DFT results

## orthorhombic TiIrGe (Pnma)
r2SCAN results
formation energy: -0.78 eV/atom